## RbCo2Se2 in I4/mmm, (101) slab, 7.4 Å thick film
r²SCAN results
remark: doubtful
work function: 3.50 eV

## ScPtAl in Pnma, (001) slab, 15.0 Å thick film
r²SCAN+SOC results
work function: 3.58 eV